Calculated properties

compound  space group  case  method  remark  result
a-Al₂O₃ with OH coverage of 7.2 nm⁻²  -  surface O atom (bonded to H and 2 Al, and to Hf of the adsorbate; donating an H bond to O; 1.3 Å below the adsorbate-free surface's top heavy atom) beside intact adsorbed Hf(OiPr)4, at a coverage of 0.45/nm²  r²SCAN+rVV10  one small patch, and a learned potential made the glass; the surface is metastable, as it has a lower form  bond length O-H 1.00 Å; shortest bond length O-Al 1.86 Å; longest bond length O-Al 1.94 Å; bond length O-Hf (to the adsorbate) 2.39 Å; hydrogen-bond length from H to its acceptor (donated to O) 1.73 Å
diamond cubic Si  Fd-3m  Pt on Si's site next to interstitial O, net spin 1 μB at charge +1 and 0 μB at charge 0  r2SCAN  one charge would lose its carrier to a band; this method missed its lab check  transition level above valence band (+1/0) -0.01 eV; transition level below conduction band (+1/0) 0.79 eV
IGZO  -  oxygen recoil atom, layered Ga/Zn-ordered phase, b < a < c, coordinated to 1 Ga + 3 In, 182 atoms, T = 0 K, direction about 3° from [010] at 43° to the closest bond, passing 0.2 Å from the O atom 3.3 Å along the path  r²SCAN molecular dynamics  this method missed its lab check in oxides; may be off, as a trajectory didn't conserve energy well; may depend on the k-points and the cell's size; from the kinematics of one head-on collision with a free atom  minimum Xe ion energy to give the threshold recoil (for any lasting damage) 38.7 eV; minimum electron energy to give the threshold recoil (for any lasting damage) 99.7 keV
amorphous InGaZnO_x (In/Ga/Zn molar ratio 1/3/6)  -  In atom (bonded to 5 O; 3.56 Å from the defect) at interstitial H (charge +1; as a hydroxyl; nearest metals Zn at 2.5 Å, Zn at 2.5 Å, Zn at 2.6 Å, Ga at 3.1 Å and In at 3.6 Å)  HSE06 on r²SCAN geometries  such values missed their lab check, which had only other elements; a learned potential made the glass; includes a lasting rearrangement of the glass  quadrupole coupling C_Q of ¹¹⁵In 151 MHz
amorphous oxide of Ga and Zn in the atomic ratio 1:5  -  Zn atom (bonded to 4 O; 3.78 Å from the defect) (the lower in coupling of 2 such) at an O vacancy (charge +2; the missing O was bonded to 1 Ga and 2 Zn; nearest metals Zn at 2.0 Å, Zn at 2.7 Å, Ga at 2.7 Å, Zn at 2.8 Å and Zn at 3.0 Å)  HSE06 on r²SCAN geometries  such values missed their lab check; a learned potential made the glass; includes a lasting rearrangement of the glass  quadrupole coupling C_Q of ⁶⁷Zn -36.8 MHz
baddeleyite (zirconia)  -  Cl_O-Ta_Zr pair, charge -1, spin 1/2, on the O site with 3 Zr at a mean 2.09 Å, about C1 symmetry, nucleus: O with 3 Zr at 2.12 to 2.18 Å and 1 Ta at 2.19 Å, 2.19 Å from the atom with the most spin  r²SCAN on HSE06 geometries  this charge is never the stable one; in a test radical the isotropic part was over 25% off the all-electron value  isotropic ¹⁷O hyperfine coupling a -6.52 MHz; axial ¹⁷O hyperfine coupling b (A∥ = a + 2b) -5.52 MHz
a-Ta₂O₅ with OH coverage of 4.7 nm⁻²  -  C atom (in C5H16NSi, which has no bond to the surface; bonded to 3 H and N; C-N 1.48 Å) of reacted SiMe3(NMe2) (turned into C5H16NSi (with H from the slab, with no bond to the surface)), at a coverage of 0.79/nm²  r²SCAN ΔSCF on r²SCAN+rVV10 geometries  not checked against measurements; one small patch, and a learned potential made the glass; the surface is metastable, as it has a lower form; other products may be lower  core-level C 1s binding-energy shift (relative to C bonded to 3 H and N in gaseous SiMe3(NMe2)) 0.80 eV; initial-state part of the C 1s shift (relative to C bonded to 3 H and N in gaseous SiMe3(NMe2)) 1.64 eV; final-state (screening) part of the C 1s shift (relative to C bonded to 3 H and N in gaseous SiMe3(NMe2)) -0.84 eV
gaseous InMe2(OCH2CF3)  -  name: dimethyl(2,2,2-trifluoroethoxo)indium  binary-encounter-Bethe (BEB) theory on G0W0 levels//ωB97X-D3(BJ)  this method missed its lab check  peak total electron-impact ionization cross section 19.7 Å²
reaction Ru(acac)3(g) + 1/2 H2(g) → Ru(s) + Hacac(g) + 2 CH2CO(g) + 5/2 C2H4(g) + CO2(g)  -  Hacac: acetylacetone (enol), acac: acetylacetonate  RPBE//rev-vdW-DF2  this method missed its lab check, putting depositions too far uphill  electronic reaction energy 2.13 eV; reaction free energy with each gas at 1 bar (200 °C) -2.28 eV; reaction free energy with each gas at 1 bar (300 °C) -3.12 eV; reaction free energy with each gas at 1 bar (400 °C) -3.94 eV
Cl-modified a-HfO₂ (O → 2 Cl, 7.5 per nm²), initially bare  -  recoil ejection of HfCl4 from the surface, whole-group outward normal kick of HfCl₄ (shared ligands counted), surface bonds 2 Hf-Cl + 1 Cl-Hf, Hf depth 1.39 Å below the highest atom, 1.19 nm² cell at 0 K  RPBE on r²SCAN geometries  not checked against measurements; a learned potential made the glass  frozen-atom removal energy (to take neutral HfCl4 far away with every atom frozen) 2.60 eV
unpassivated clean InN(101̄0) surface  -  reaction NH3(g) → NH2* + H* (dissociative adsorption; NH2 goes to the In atom and H to the N atom) at two top atoms that face each other across a trough (bare In and bare N), 1.61 nm² simulation cell  r²SCAN+rVV10  -  zero-point correction to the activation barrier (from the adsorbed state) -0.14 eV; zero-point correction to the transition-state energy (relative to the separated reactants) -0.04 eV; zero-point correction to the adsorption energy before reaction 0.10 eV; zero-point correction to the reaction energy (from the separated reactants to the product) 0.05 eV
GaMe3 adsorbed on GaN(0001), with three F for every four top Ga atoms  -  0.95 intact molecules per nm²  r²SCAN+rVV10  the slab has an unscreened polarization field; at best metastable, as a reacted form is lower in r2SCAN+rVV10; a bond of the surface opens  deformation energy of the surface 2.67 eV; deformation energy of the adsorbate 3.99 eV; interaction energy of the deformed adsorbate and surface -8.82 eV; nonlocal dispersion term of the adsorption energy -0.43 eV
aqueous reaction SiF3(C≡CH) + H2O → C2H2 + SiF3(OH)  -  1 mol dm⁻³ in pure water, undissociated forms, no explicit solvent  PBE0-D3(BJ)/SMD//B3LYP-D4  checked against only a few measurements  Gibbs energy of reaction at 25 °C -67.5 kJ/mol
trimolybdenum silicide  Pm3̄n  freestanding 0.92-nm-thick (100)-oriented thin film, 7 atomic planes, Mo/Si termination top and bottom  r2SCAN  this method missed its lab check on elements' work functions  work function 4.62 eV
amorphous oxide of Ga and Zn in the atomic ratio 2:1  -  O atom (bonded to 3 Ga; 2.83 Å from the defect) at an O vacancy with one H 2.3 Å away (charge -1; as H on metal; the missing O was bonded to 2 Ga and 1 Zn; the metals nearest to the vacant site are Zn at 1.2 Å, Ga at 1.7 Å, Ga at 2.5 Å, Ga at 3.0 Å and Ga at 3.1 Å)  r2SCAN  such values missed their lab check; a learned potential made the glass; metals trap two of the electrons  quadrupole coupling C_Q of ¹⁷O 6.58 MHz; field-gradient asymmetry η 0.22
hafnium silicate  I4₁/amd  F_O-Hᵢ pair, charge +1, spin 1/2, about C1 symmetry, nucleus: Hf with 8 O at 2.11 to 2.27 Å, 4.11 Å from the atom with the most spin  HSE06  this charge is never the stable one; the isotropic part lacks core polarization  isotropic ¹⁷⁷Hf hyperfine coupling a 7.68 MHz; axial ¹⁷⁷Hf hyperfine coupling b (A∥ = a + 2b) 0.84 MHz
aqueous conversion of [Co(C6H12NO4)(H2O)2]⁺ (distorted octahedral, quartet, ligand bound by 2 alcohol OH, 1 amine N and 1 carboxyl O, protonated at coordinated alcohol O ×2) to [Co(C6H12NO4)(H2O)3]⁺ (octahedral, quartet, ligand bound by 1 alcohol OH, 1 amine N and 1 carboxyl O, protonated at alcohol O and coordinated alcohol O)  -  balanced by liquid water; ligand, in any protonation state: bicinate  LC-ωPBE-D3(BJ)/SMD//B3LYP-D4 with no outer waters  not checked against measurements  standard Gibbs energy change at 25 °C 27.3 kJ/mol
CaMgSi₂O₆ with an amorphous structure  -  reaction Ca-O + NH3 → Ca-NH2 + H-O of one molecule with one Ca-O bond, typical Ca–O bond of 2.44 Å, with 5 O around the attacked Ca and 1 Si, 1 Mg and 2 Ca on the leaving O, at angles of 90°, 95° and 123° to the bond  rev-vdW-DF2 on r²SCAN+rVV10 geometries  the same calculation in r2SCAN+rVV10 missed its lab check on reaction energies; a learned potential made the glass; other bonds change too; the search is unsure in glasses with a metal  reaction energy (from the free gas and the empty glass, negative if favourable) 1.66 eV
wet-etch step in which aqueous F⁻ breaks the Sc-O bond of the Sc₂O₃ cluster model Sc(OH)F(H₂O)-OSc(OH)₂(H₂O)  -  1 M etchant, 3 extra explicit solvent waters, competing path to the lowest found, bond from metal to incoming group forms first  r²SCAN-D4/SMD//B3LYP-D4  this method missed its lab check; the metal has fewer neighbors than in many solids, so may react far more easily than its film; the metal may hold too few waters; ωB97M-V's barriers on metals are below measured ones; forms with a further bridge, which can be much lower, were left out  Gibbs energy barrier at 25 °C (largest rise from the reactants or any minimum reached first) 34.4 kJ/mol
SiI₂CH₃/HfSi(210) adsorption system (Si-terminated surface, crystal axes chosen so that b < c < a)  -  -  rev-vdW-DF2  this method missed its lab check  formation energy (against CH4(g), SiH4(g), HI(g) and H2(g)) -3.46 eV
the aqueous cleavage of the Si-H bond of SiH(SiH3)F-H (a cluster model of silicon) by HF2⁻  -  3 further explicit waters, etchant at 1 mol/L, associative path  PBE0-D3(BJ)/SMD//B3LYP-D4  this method missed its lab check  Gibbs energy of the reactant complex relative to the separated reactants (25 °C) 24.9 kJ/mol; Gibbs energy of the intermediate relative to the separated reactants (adduct, 25 °C) 13.7 kJ/mol; Gibbs energy of the second transition state relative to the separated reactants (Si-O forms, Si-H breaks and H transfer, 25 °C) 51.7 kJ/mol; Gibbs energy of the product complex relative to the separated reactants (25 °C) -75.2 kJ/mol
tetragonal (P42/nmc) HfO₂ co-doped with 3.12 at.% Al and 3.12 at.% V (cation basis)  -  cell and ions relaxed to zero stress, single Hf₃₀AlVO₆₄ SQS cell  r²SCAN+rVV10  this method missed its lab check; the tetragonal cell is distorted, and is tetragonal only on average  energy relative to the polar Pca21 phase 26.8 meV per formula unit
6-cation-layer unsupported (101) slab of anatase TiO₂ (space group I41/amd)  -  2×1 cell, bare faces, 1 barium in place of titanium and 1 oxygen vacancy per 39 Å² cell, dopants in the middle layers  r²SCAN on r²SCAN+rVV10 geometries  not checked against measurements  solution energy (taking up rock-salt BaO and giving off rutile TiO2) 0.885 eV per Ba; magnitude of the change on doping in the vacuum-level step 0.43 eV
Al(CH₃)₂ adsorbed on aluminum-terminated Al₃Ti(110) after deposition of 17.1 at./nm² of aluminum  -  periodic surface cell of 1.4 square nanometres  rev-vdW-DF2  this method missed its lab check on clean surfaces; an adsorbed state may be short-lived  change in adsorption energy from the clean surface (positive if weaker) 0.28 eV
(100) facet of HfF₄  -  ligand transfer F* + AlCl(CH3)2 → CH3* + AlFCl(CH3), which hands CH3 to a top Hf atom (originally bonded to 6 F; already with 2 CH3 in place of as many F), in-plane supercell area: 1.52 nm2  RPBE//r²SCAN+rVV10  r2SCAN+rVV10 missed its lab check on barriers; a lower path may exist; the barrier may be largely the molecule's release from another site  activation barrier (from the adsorbed state) 2.40 eV; transition-state energy (relative to the separated reactants) 2.25 eV
zirconium silicate  I4₁/amd  Y_Zr-Y_Zr pair, charge -1, spin 1/2, about Cs symmetry, nucleus: Y with 8 O at 2.22 to 2.47 Å, part of the defect, 2.47 Å from the atom with the most spin  DD-PBE0 on HSE06 geometries  the isotropic part lacks core polarization  isotropic ⁸⁹Y hyperfine coupling a 2.92 MHz; axial ⁸⁹Y hyperfine coupling b (A∥ = a + 2b) 0.06 MHz
dimolybdenum carbide  Pbcn  vacancy-assisted Pt migration, on the Mo site, paired with a V_Mo, axes a < c < b  RPBE on r²SCAN geometries  not checked against measurements; activation energies built on it missed their lab check  migration barrier (along [001]) 2.72 eV; upper bound on the migration barrier (within the (010) plane) 2.76 eV; upper bound on the migration barrier (in all three dimensions) 2.96 eV; top of the highest hop in which the guest moves (above the lowest guest-vacancy pair) 2.02 eV
amorphous InGaZnO_x (In/Ga/Zn molar ratio 1/4/1)  -  O atom (bonded to 3 Ga; 3.33 Å from the defect) at interstitial H (charge -1; as H on metal; nearest metals Ga at 1.6 Å, Ga at 1.8 Å, Zn at 2.8 Å, Ga at 3.1 Å and In at 3.2 Å)  r2SCAN  not checked against measurements; a learned potential made the glass; usually not the lowest form at this charge; without the cell's charged background, about 0.2 eV higher per unit of positive charge; with the core hole its sign may differ  initial-state O 1s binding-energy shift (relative to its element's mean in the defect-free film) 0.53 eV; initial-state O 1s binding-energy shift (relative to the same atom without the defect) -0.04 eV
fluorinated wurtzite ZnO(0001), with 5.6 bridging F per nm²  -  etch step *ZnF + *O + HF(g) + H2O(g) → *ZnF-F + *O-H + H2O(g), where F is shared with Zn and Zn (HF splitting its H-F bond over ZnF and O, with H2O as the proton's relay), at a site with one O that starts bonded to Zn at 1.94, Zn at 2.01, Zn at 2.04 and Zn at 2.05 Å, 1.08 nm² cell  RPBE//r²SCAN+rVV10  not checked against measurements; a barrierless path may exist; a higher saddle may lie on the way; the barrier may be largely the molecule's release from another site; the polar slab has an unscreened field; the saddle covers only a later part of the step  activation barrier (from the adsorbed state) 1.33 eV; transition-state energy (relative to the separated reactants) 0.16 eV; overall barrier (largest rise from any state to a later one, desorption included) 1.33 eV
GeSe₂ with an amorphous structure  -  one CH4 molecule, at one cell's bottleneck, in a ring of 10 Ge and 10 Se atoms, centred 2.56 Å from the nearest atom of the undisturbed glass, closest contact H to Se 2.61 Å  r²SCAN+rVV10  a learned potential made the glass  length of the hop over the barrier 6.2 Å; largest net move of an atom of the glass in the hop over the barrier 0.3 Å; barrier of that single hop from its shallower side (at coarser settings) 0.72 eV; barrier of that single hop from its deeper side (at coarser settings) 0.72 eV
SiF2I2 adsorbed on Mo/Si-terminated tetragonal MoSi2(110)  -  -  rev-vdW-DF2  -  zero-point energy change on adsorption -0.01 eV; net Bader charge on the adsorbate -0.69 e; work function change on adsorption (one adsorbate per 1.25 nm²) 0.52 eV; highest harmonic wavenumber of the adsorbate 805 cm-1
disilicon dinitride oxide  Cmc2₁  point defect Sb_Si, net magnetization 1 μB (q = 0), 0 μB (q = -1)  r2SCAN  this method missed its lab check  transition level above valence band (0/-1) 2.64 eV; transition level below conduction band (0/-1) 2.99 eV